According to r2SCAN on HSE06 geometries, the zirconium–carbon complex (Zr_{Si}–C_{Si}) in quartz (silicon dioxide) (P3_221, No. 154) (charge +1, spin 1/2, about C1 symmetry, nucleus: O with 1 C at 1.30 Å and 1 Si at 1.69 Å, 2.74 Å from the atom with the most spin) (remark: in a test radical the isotropic part was over 25% off the all-electron value) has an isotropic ¹⁷O hyperfine coupling a of -10.9 MHz and an axial ¹⁷O hyperfine coupling b (A∥ = a + 2b) of -2.67 MHz. At the harmonic transition-state theory on optB88-vdW//rev-vdW-DF2 level, the reaction Ru(chd)(CO)3* → Ru(CO)3* + chd* on Al-terminated RuAl(100) precovered with 4.3 C2H5 per nm² (1.61 nm² cell, chd: 1,3-cyclohexadiene) (remark: the same calculation in rev-vdW-DF2 missed its lab check on clean surfaces' barriers; may be too fast, as any rise to the separated fragments isn't counted) shows a log10 of the forward rate constant in s⁻¹ (200 °C) of 4.5, a log10 of the forward rate constant in s⁻¹ (300 °C) of 5.9 and a log10 of the forward rate constant in s⁻¹ (400 °C) of 6.9. According to rev-vdW-DF2, the band of the bend of NH bonded to two Mo and N (the lower in wavenumber of 2 such; one mode per cell) at the reacting site after the step N2H4 → NHNH2* + H* (N2H4 dissociates at a bond to H) on Mo(110), with half a layer of O in threefold hollows (2×1) (1.1 nm² cell) (remark: not checked against measurements; the product may have lower forms) has an infrared intensity (per cell, field normal to the surface) of 0.0 km/mol. At the LC-ωPBE-D3(BJ)/SMD//B3LYP-D4 with no outer waters level, the aqueous conversion of [Hf(C2H4NO2)(C2H5NO2)(OH)(H2O)3]²⁺ (pentagonal bipyramidal, singlet, ligand bound by 1 amine N and 2 carboxyl O, protonated at amine N) to [Hf(C2H4NO2)(C2H5NO2)(OH)(H2O)4]²⁺ (dodecahedral, singlet, ligand bound by 1 amine N and 2 carboxyl O, protonated at amine N) (balanced by liquid water; ligand, in any protonation state: glycinate) (remark: not checked against measurements) shows a standard Gibbs energy change at 25 °C of 15.4 kJ/mol. According to DFT-PBEsol, tetragonal (P42/nmc) Hf0.25Zr0.75O2 with Sr on 6.25% of the cation sites and compensating vacancies on 3.12% of the O sites (stress-free, one quasi-random Zr23Hf7Sr2O62 cell) (remark: not checked against measurements; the tetragonal cell is distorted, and is tetragonal only on average; nearer to cubic than to tetragonal) has a calculated band gap (counting any defect levels) of 3.93 eV. At the r2SCAN+rVV10 level, antipolar orthorhombic (Pbca) Hf0.5Zr0.5O2 with La on 6.25% of the cation sites and Cl on 3.12% of the anion sites (stress-free, one quasi-random Hf15Zr15La2O62Cl2 cell) shows an effective coordination number of O of 3.4, a mean bond length of O of 2.150 Å, an effective coordination number of Cl of 3.3 and a mean bond length of Cl of 2.550 Å. According to ωB97X-D3(BJ), the transition state of the gas-phase protolysis TiHCpCl2 + H2 → TiH2CpCl + HCl (on the S = 0 spin surface) has a H-Cl distance (forming bond) of 1.31 Å and a H-Cl Mayer bond order (forming bond) of 0.88. At the RPBE//rev-vdW-DF2 level, the reaction Ir(CH2CHCH2)(CO)3* → Ir(CH2CCH2)(CO)3* + H* on Ir(111) precovered with 3.1 CH2CHCH2 per nm² (1.61 nm² cell) (remark: a bond is so stretched that an adsorbate may be little more than its pieces; a ligand is bound by another atom than usual; the barrier may be far too high, as the path may not begin at the reactant's lowest pose; the reactant is unbound in this method, so this means little) shows an activation barrier from the adsorbed reactant of 0.60 eV. According to HSE06 (relaxed in HSE06), self-trapped holes (a peroxide at charge +2) in amorphous Ga-Zn oxide (Ga:Zn = 1:1) (remark: a learned potential made the glass; not checked against measurements, and a related check on crystals missed) has a standard deviation over sites at the top of the valence band of the transition level (+2/0) of 0.24 eV, a standard deviation over sites at the top of the valence band of the transition level (+2/+1) of 0.36 eV, a standard deviation over sites at the top of the valence band of the transition level (+1/0) of 0.27 eV, a standard deviation over sites at the top of the valence band of the transition level above valence band (+2/0) of 0.21 eV, a standard deviation over sites at the top of the valence band of the transition level above valence band (+2/+1) of 0.40 eV and a standard deviation over sites at the top of the valence band of the transition level above valence band (+1/0) of 0.13 eV. According to DFT (r2SCAN), an In atom (with a share of the trapped electrons; neighbours O at 2.10, 2.21, 2.23 and 2.56 Å; nearest metal Zn at 2.57 Å; 2.73 Å from the defect) at interstitial H (charge -1; as a hydroxyl; nearest metals Zn at 2.4 Å, Zn at 2.4 Å, Zn at 2.4 Å, Ga at 2.6 Å and In at 2.7 Å) in non-crystalline In–Ga–Zn oxide with [In]:[Ga]:[Zn] = 1:3:2 (remark: not checked against measurements; a learned potential made the glass; metals trap two of the electrons, and in HSE06 such forms are almost never as stable as charge +1; includes a lasting rearrangement of the glass; without the cell's charged background, about 0.2 eV higher per unit of positive charge; with the core hole its sign may differ) has an initial-state In 1s binding-energy shift (relative to its element's mean in the defect-free film) of -0.31 eV and an initial-state In 1s binding-energy shift (relative to the same atom without the defect) of -0.15 eV. According to rev-vdW-DF2, the transition state for diffusion of F into the Si/Ti-terminated Ti5Si3(0001) surface (2.1 F atoms/nm², between its most stable site up to 2.15 Å deep and that 2.15 to 4.3 Å deep) has a largest displacement of a host atom of 0.20 Å and a strain energy of the host lattice of 0.50 eV. According to PBEsol on HSE06 geometries, the nitrogen–gallium complex (N_{As}–Ga_{As}) in zincblende gallium(III) arsenide (charge -1, spin 1/2, about C1 symmetry, nucleus: As with 4 Ga at 2.45 to 2.50 Å, 4.0 Å from the atom with the most spin) (remark: the isotropic part lacks core polarization; in a test radical the isotropic part was over 25% off the all-electron value) has an isotropic ⁷⁵As hyperfine coupling a of 47.2 MHz and an axial ⁷⁵As hyperfine coupling b (A∥ = a + 2b) of 18.2 MHz. At the DLPNO-CCSD(T)/CBS//B3LYP-D4 plus ωB97M-V/SMD solvation level, the reaction Si(OH)3-OH + H2O (Si–O cleavage, aq) (1 further explicit water, in pure water, an alternative to the lowest path found, associative path) (remark: this method missed its lab check) shows a Gibbs energy barrier at 25 °C (largest rise from the reactants or any minimum reached first) of 115.3 kJ/mol. According to DFT (r2SCAN), As on N's site at the threading mixed (a+c) dislocation in AlN (P63mc) (Burgers vector 1/3⟨11-23⟩, line along [0001], glide plane (1-100), lowest core structure found, one defect per 10.0 Å of line) (remark: not checked against measurements) has a transition level above the bulk valence band (+2/+1, at the core) of 1.94 eV, a transition level above the bulk valence band (+1/0, at the core) of 2.10 eV, a transition level above the bulk valence band (0/-1, at the core) of 2.55 eV, a transition level above the bulk valence band (-1/-2, at the core) of 2.89 eV, a transition level above the bulk valence band (+2/+1, in the bulk) of 0.06 eV and a transition level above the bulk valence band (+1/0, in the bulk) of 0.73 eV. At the DFT-PBEsol level, In at the coincidence interface of Mo(110) with β-Si3N4(0001) (one solute atom per 1.05 nm², matched at 15:2 surface cells, rotated by 19.5°, Si3N4 strained by 3.6% and 1.5%) (remark: the same calculation in r2SCAN missed its lab check; an idealized interface, with no sites tried inside the Si3N4; the fracture surfaces are metastable) shows a Rice-Wang change in the work of separation per solute atom (negative if embrittling) (solute on the Mo fracture surface) of -1.17 eV. According to DFT-PBEsol, a 4-atom niobium cluster supported on hydroxylated α-Al2O3(0001) bearing 15.3 bridging OH per square nanometre (lowest-energy structure found, unreacted with the surface) (remark: the same calculation in r2SCAN+rVV10 missed its lab check; rests on an intact structure that is metastable against reacting with the surface; the program warned about an electronic state) has a binding energy per atom against free atoms (positive if bound) of 4.58 eV.